crystal	symmetry	functional	result
V2RhPd2	I4/mmm	r²SCAN	states at the Fermi level per eV per atom of its element (V 3d) 0.85; states at the Fermi level per eV per atom of its element (Rh 4d) 0.19; states at the Fermi level per eV per atom of its element (Pd 4d) 0.24
MnTa₄S₈	P6₃/mmc	r²SCAN	states at the Fermi level per eV per atom of its element (Mn 3d) 0.18; states at the Fermi level per eV per atom of its element (Ta 5d) 0.81; states at the Fermi level per eV per atom of its element (S 3p) 0.12
CaPd₁₂Bi₃	P4/mmm	r²SCAN	states at the Fermi level per eV per atom of its element (Ca 3d) 0.062; states at the Fermi level per eV per atom of its element (Pd 4d) 0.22; states at the Fermi level per eV per atom of its element (Bi 6s) 0.029; states at the Fermi level per eV per atom of its element (Bi 6p) 0.46
CaCo₂GeAs	I4mm	r²SCAN	states at the Fermi level per eV per atom of its element (Ca 3d) 0.25; states at the Fermi level per eV per atom of its element (Co 3d) 0.72; states at the Fermi level per eV per atom of its element (Ge 4s) 0.031; states at the Fermi level per eV per atom of its element (Ge 4p) 0.21; states at the Fermi level per eV per atom of its element (As 4s) 0.021; states at the Fermi level per eV per atom of its element (As 4p) 0.24
HfZn₂Al₃	Cmmm	r²SCAN	states at the Fermi level per eV per atom of its element (Hf 5d) 0.62; states at the Fermi level per eV per atom of its element (Zn 3d) 0.012; states at the Fermi level per eV per atom of its element (Al 3p) 0.18
Tm₃Os	Pnma	r²SCAN	states at the Fermi level per eV per atom of its element (Tm 5d) 0.60; states at the Fermi level per eV per atom of its element (Os 5d) 0.23
YTi₂Si₄	Immm	r²SCAN	states at the Fermi level per eV per atom of its element (Y 4d) 0.36; states at the Fermi level per eV per atom of its element (Ti 3d) 1.06; states at the Fermi level per eV per atom of its element (Si 3p) 0.14
CeCm4N5	R-3m	r²SCAN	states at the Fermi level per eV per atom of its element (Ce 5d) 0.17; states at the Fermi level per eV per atom of its element (Ce 4f) 1.17; states at the Fermi level per eV per atom of its element (Cm 6d) 0.10; states at the Fermi level per eV per atom of its element (Cm 5f) 0.025; states at the Fermi level per eV per atom of its element (N 2p) 0.031
MgZr4Se8	C2/m	r²SCAN	states at the Fermi level per eV per atom of its element (Zr 4d) 0.95; states at the Fermi level per eV per atom of its element (Se 4p) 0.11
La₂Pt₄CuSn₃	P-4m2	r²SCAN	states at the Fermi level per eV per atom of its element (La 5d) 0.66; states at the Fermi level per eV per atom of its element (La 4f) 0.078; states at the Fermi level per eV per atom of its element (Pt 5d) 0.29; states at the Fermi level per eV per atom of its element (Cu 3d) 0.13; states at the Fermi level per eV per atom of its element (Sn 5s) 0.034; states at the Fermi level per eV per atom of its element (Sn 5p) 0.44
WPt₅	P-62m	r²SCAN	states at the Fermi level per eV per atom of its element (W 5d) 1.27; states at the Fermi level per eV per atom of its element (Pt 5d) 0.84
LiZrSe₂	P-3m1	r²SCAN	states at the Fermi level per eV per atom of its element (Zr 4d) 1.25; states at the Fermi level per eV per atom of its element (Se 4p) 0.12
CaMg₂Au₄Zn	R-3m	r²SCAN	states at the Fermi level per eV per atom of its element (Ca 3d) 0.38; states at the Fermi level per eV per atom of its element (Au 5d) 0.043; states at the Fermi level per eV per atom of its element (Zn 3d) 0.004
VNi7	Fm-3m	r²SCAN	states at the Fermi level per eV per atom of its element (V 3d) 0.70; states at the Fermi level per eV per atom of its element (Ni 3d) 0.83
Sr2AuIn7	P4mm	r²SCAN	states at the Fermi level per eV per atom of its element (Sr 4d) 0.21; states at the Fermi level per eV per atom of its element (Au 5d) 0.052; states at the Fermi level per eV per atom of its element (In 5s) 0.044; states at the Fermi level per eV per atom of its element (In 5p) 0.22
YAu₈In₂	C2/m	r²SCAN	states at the Fermi level per eV per atom of its element (Y 4d) 0.55; states at the Fermi level per eV per atom of its element (Au 5d) 0.075; states at the Fermi level per eV per atom of its element (In 5s) 0.11; states at the Fermi level per eV per atom of its element (In 5p) 0.43